DFT results

Compound  Space group  Functional  Minimum optical phonon frequency ω_min at the Γ point (imaginary modes negative) [cm^-1]  Direction-averaged optical dielectric constant  Mean long-wavelength refractive index
Na2YLaO4  P2/m  DFT-PBEsol  61.46  3.765  1.940